1. amorphous InGaZnO_x (In/Ga/Zn molar ratio 3/1/2), In atom (bonded to 5 O; 3.07 Å from the defect) at interstitial H (charge +1; as a hydroxyl; nearest metals Zn at 2.5 Å, In at 2.7 Å, Ga at 2.8 Å, Ga at 3.0 Å and In at 3.1 Å): r2SCAN meta-GGA (remark: not checked against measurements; a learned potential made the glass; the structure isn't a minimum in HSE06; without the cell's charged background, about 0.2 eV higher per unit of positive charge; with the core hole its sign may differ) In 1s binding energy shift in the initial-state approximation, relative to the In mean in the pristine film 0.13 eV, initial-state In 1s core-level binding energy shift relative to the same atom in the defect-free structure 0.08 eV
2. *Al(N(CH₃)₂)2 + *Ti(CH₃)Cl₃ → *Al(N(CH₃)₂)2Cl + *Ti(CH₃)Cl₂ step over the Al-terminated γ-TiAl (110) facet: RPBE//rev-vdW-DF2 (remark: this method puts whole depositions too far uphill; may include the slab's own magnetism) reaction energy relative to isolated adsorbed species, without coadsorbate interactions 0.14 eV
3. monoclinic (P21/c) ZrO2 with Ba on 6.25% of the cation sites and Mo on 6.25% of the cation sites, stress-free, one quasi-random Zr28Ba2Mo2O64 cell: HSE06 hybrid DFT (remark: not checked against measurements; the monoclinic phase is strongly distorted) mean high-frequency relative permittivity 4.54
4. silanol-terminated SiO₂(101) in the α-cristobalite structure, α_OH = 4.9 OH/nm² (single silanols only), reaction O-Co(C5H5)* + H2O → O-Co(OH)* + CpH (co-reactant's ligand exchange; following O-H* + CoCp2 → O-Co(C5H5)* + CpH; the grafted Co is bonded to one O and one OH of the surface), 1.63 nm² cell: transition-state theory on ωB97M-V//r2SCAN+rVV10 (remark: r2SCAN+rVV10 missed its lab check on barriers; a spin crossing wasn't calculated; its electronic state is in doubt; the products lie above the transition state; the reference surface isn't in its lowest form; the reference surface relaxed to a lower form) common logarithm of the rate constant in s⁻¹ for the adsorbed reactant to cross the barrier at 100 °C 0.4, common logarithm of the rate constant in s⁻¹ for the adsorbed reactant to cross the barrier at 200 °C 3.1, common logarithm of the rate constant in s⁻¹ for the adsorbed reactant to cross the barrier at 300 °C 4.9, common logarithm of the rate constant in s⁻¹ for the adsorbed reactant to cross the barrier at 400 °C 6.2
5. elementary step HF* → F* + H* on the Si-terminated (011) facet of IrSi (indexed in the cell with b < a < c): harmonic transition-state theory on rev-vdW-DF2 (remark: this method missed its lab check on barriers) log10 of the forward rate coefficient in s⁻¹ at 200 °C 10.7, log10 of the forward rate coefficient in s⁻¹ at 300 °C 10.8, log10 of the forward rate coefficient in s⁻¹ at 400 °C 10.9, common logarithm of the rate constant of the back reaction in s⁻¹ per site, at 300 °C and unit coverages -2.8, common logarithm of the reaction probability per molecule striking the surface from the gas at 300 °C -0.6
6. P21/c monoclinic phase of HfO₂ with Sn dopants occupying 6.25% of cation sites, clamped to the polar phase's (111) plane at 0% biaxial strain, in its own lowest orientation, one quasi-random Hf30Sn2O64 cell: r2SCAN meta-GGA (remark: not checked against measurements) shortest pseudocubic lattice parameter 5.055 Å, pseudocubic lattice parameter b_pc, with a_pc ≤ b_pc ≤ c_pc 5.174 Å, pseudocubic long-axis length 5.412 Å
7. diamond cubic silicon, defect pair of a monovacancy and the F interstitial (Va_Si–Fᵢ), charge 0, spin 1/2, about Cs symmetry, nucleus: Si with 4 Si at 2.36 Å, 5.85 Å from the atom with the most spin, mean of 2 alike: HSE06 hybrid DFT (remark: the isotropic part lacks core polarization) A_iso(²⁹Si) -16.7 MHz, axial component b of the ²⁹Si hyperfine tensor (A∥ = a + 2b) -2.10 MHz
8. missing O atom with 2 H atoms added, near the boundary of amorphous HfO₂ on amorphous In₂O₃, 5.4 Å into the amorphous HfO2 from interface 1: HISS (remark: one site in one model; a nearby site is lower; a lower state of another sort isn't counted; a lower structure may be missing; the passivant doesn't stay bonded at the defect; not checked against measurements) E_b relative to 2 free H atoms (positive if bound), E_F at the VBM of a-In₂O₃ 11.54 eV, E_B (positive = exothermic binding) from 2 atomic H, midgap E_F in a-In₂O₃ 8.58 eV, −ΔE for the capture of 2 free H atoms, E_F at the CBM of a-In₂O₃ 5.62 eV
9. hexagonal La2O3 [P-3m1], Al on La's site next to interstitial O, in its lowest form at each charge: DD-r2SCAN (remark: not checked against measurements) relaxation volume for q = +1, E_F at the VBM 1.9 Å3, ΔV_rel (q = +1, E_F = E_C) 2.3 Å3
10. brookite TiO2 with 1 Al for Ti and 1 P for Ti in 16 formula units, lowest arrangement found, stress-free, space group P1: HSE06 on r2SCAN+rVV10 geometries (remark: not checked against measurements; the brookite cell's phonons weren't tested) calculated electronic band gap 3.84 eV
11. CO adsorbate on a tetragonal MoSi₂(112) slab with Si termination and a pre-existing Si adlayer of 15.7 atoms/nm², 1.65 nm² cell: RPBE//rev-vdW-DF2 (remark: the same calculation in rev-vdW-DF2 missed its lab check on clean surfaces; the surface itself rearranges; the layer rearranges into a lower form than its reference; the search may have missed a lower arrangement of the layer; the layer is metastable; the clean surface's cell may differ in width) shift in adsorption energy vs. the clean surface (positive if weaker) -0.32 eV
12. ZnEt2 adsorbed on TiN(111), with a full layer of NH in the places of the next N, coverage 0.68 per nm², intact: r2SCAN+rVV10 (remark: not checked against measurements; an idealized termination) ΔE_ads (negative means binding) -0.60 eV